Calculated properties

Within PBEsol, neutral Mn on the Ga site in MnGa4 (#229) (cell size N_atoms = 30) is found to have a density of states within about 0.4 eV of the Fermi level of 0.417 states/eV per atom, a spin polarisation near the Fermi level of -19.05 %, a net spin moment of the cell of 2.744 μB and a largest spin moment on one atom of 2.955 μB.

Within PBEsol, Zn incorporated on the Au sublattice (8-fold site) in Ni3Au3Sn2 (#166) (16.7% Zn doping) is found to have a density of states within about 0.4 eV of the Fermi level of 0.461 states/eV per atom.

Within PBEsol, a neutral missing N atom (next to 3 Hf and 3 Nb) in Hf3Nb2CN4 (#166) (cell size N_atoms = 40) is found to have a density of states within about 0.4 eV of the Fermi level of 0.326 states/eV per atom.

CoCu2S4 (#74) was studied in PBEsol, where its density of states within about 0.4 eV of the Fermi level equals 0.672 states/eV per atom and its energy of mixing from Co3S4 and Cu3S4 in the Fd-3m structure equals -58.57 meV/atom.

Within PBE+D3(BJ), Al incorporated on the Sn sublattice (next to 6 S) in ZrSnS3Te (#156) (1-in-6 replacement) is found to have a density of states within about 0.4 eV of the Fermi level of 0.241 states/eV per atom.

Zn incorporated on the Al sublattice in NaTl-type LiAl (3.12% Zn doping) was studied in PW91 (remark: doubtful), where its density of states within about 0.4 eV of the Fermi level equals 0.133 states/eV per atom.

Within LDA, a neutral Si vacancy (site 2 of 2) in Pd2Si (P31m) (27-atom cell) is found to have a density of states within about 0.4 eV of the Fermi level of 0.350 states/eV per atom.

TiMoSe2Te2 (#156) was studied in rev-vdW-DF2, where its density of states within about 0.4 eV of the Fermi level equals 0.443 states/eV per atom.

Within PBEsol, Ag4OF (#10) is found to have a density of states within about 0.4 eV of the Fermi level of 0.267 states/eV per atom and an energy of mixing from Ag2F and Ag2O in the P-3m1 structure of -9.474 meV/atom.

Mo (#229) was studied in LDA, where its density of states within about 0.4 eV of the Fermi level equals 0.662 states/eV per atom.

Br incorporated on the S sublattice (site 1 of 4) in TaNbS4 (#164) (4.17% Br doping) was studied in PBE+D3(BJ), where its density of states within about 0.4 eV of the Fermi level equals 0.482 states/eV per atom.

CoPt3Cu2 (#156) was studied in r2SCAN, where its density of states within about 0.4 eV of the Fermi level equals 0.626 states/eV per atom, its spin polarisation near the Fermi level equals -28.88 % and its largest spin moment on one atom equals 2.078 μB.